Calculated properties

formula & space group & theory & volume [Å³ per atom] \\
\hline
VTiHfS6 & P312, no. 149 & r2SCAN+D3(BJ) & 19.6 \\